Simulation summary

Crystal & Symmetry & System & Theory & Volume [Å³/atom] \\
\hline
Hf3N6Ti2Zr & Pm & +1.5% equibiaxial strain in (001) & PET-OMAD-S (machine-learned potential) & 11.0 \\